According to GGA-PBE, cubic FeCu₂ (space group No. 225) has a magnetic moment of 0.97 μB per atom.